Computed values

| Formula | Space group | Functional | Remark | Calculated band gap [eV] |
|---|---|---|---|---|
| tetragonal Al4Cu8La | I4/mmm, tetragonal | r²SCAN | - | 0.00 |
| triclinic C10H8N2O6V2Zn | P-1, triclinic | HSE | - | 3.47 |
| trigonal NpAlLaO6 | P-31c, trigonal | HSE | - | 3.64 |
| rhombohedral Bi2AgRb5 | R-3m, rhombohedral | HSE | - | 0.76 |
| ErH3S3O12-II | - | r²SCAN | 4f levels left out | 6.86 |
| trigonal Mg2CaSbAs | P3m1, trigonal | HSE | - | 1.56 |
| Sr2FeAsO6 | Fm-3m | r2SCAN+U | - | 2.18 |
| rhombohedral CoLi3Na3Br8 | R-3m, rhombohedral | HSE | - | 3.90 |
| monoclinic AlCsTe3 | P2_1/c, monoclinic | HSE | - | 2.04 |
| monoclinic VO5As | Cc, monoclinic | HSE | - | 3.67 |
| orthorhombic Mn2LaCa2O7 | Cmcm, orthorhombic | HSE | - | 0.00 |
| triclinic Nb2Rb4Si8O23 | P-1, triclinic | HSE | - | 5.72 |
| orthorhombic Zn5K2As4 | Cmcm, orthorhombic | HSE | - | 1.07 |
| TiSeS | P63mc | HSE | - | 0.26 |
| monoclinic ordered In2Se2.5S0.5 | C2/m, monoclinic | HSE | - | 0.30 |
| orthorhombic C4H16Br6N2Sn | Pnnm, orthorhombic | r2SCAN+rVV10 | - | 2.12 |